- MgCu4In (F-43m, cubic), (110) surface plane, outermost layer half a layer of Cu, subsurface MgCu2In: r²SCAN half the trace of the surface stress tensor (tensile positive) 0.8 N/m
- VAl10 (Fd-3m, cubic), (100) surface plane, outermost layer half a layer of Al, subsurface 2 Al: r²SCAN half the trace of the surface stress tensor (tensile positive) 2.1 N/m